Calculated properties

Within r2SCAN, an extra B atom in amorphous TiN (in one cell, at the most stable site, with nearby atoms N 1.49, Ti 2.14, Ti 2.23, Ti 2.33, Ti 2.38, Ti 2.56, Ti 2.73 Å away) (remark: a most stable site has a host atom moved to another place, and a lower one may have been missed; a learned potential made the glass) is found to have an ω$_{min}$ of the three B vibrational modes in the frozen-host approximation of 373 cm-1, a frozen-host B vibrational frequency ν$_2$ (second of three in ascending order) of 596 cm-1 and a highest of the three local vibrational mode (LVM) frequencies of B in the frozen host of 800 cm-1.